Calculated properties

* 2H-WS2, defect pair of substitutional N on the S site and substitutional Cl on the S site (NS–ClS), 2H polytype, at the measured lattice, charge 0, atom: W with 1 N at 2.01 Å, 4 S at 2.39 to 2.40 Å and 1 Cl at 2.52 Å, 2.0 Å from the defect: PBEsol ΔSCF on r2SCAN geometries (remark: such values missed their lab check, which had only other elements) W 4f binding energy shift with respect to the pristine bulk 0.25 eV
* 2H-WSe2, defect pair of a Se vacancy and substitutional O on the Se site (VSe–OSe), 2H polytype, at the measured lattice, charge 0, atom: W with 1 O at 2.05 Å and 4 Se at 2.53 to 2.54 Å, 2.1 Å from the defect: r2SCAN ΔSCF (remark: such values missed their lab check, which had only other elements) W 4f binding energy shift with respect to the pristine bulk 0.23 eV, initial-state contribution to the W 4f core-level shift relative to the perfect crystal 0.25 eV, final-state contribution to the W 4f core-level shift relative to the perfect crystal -0.02 eV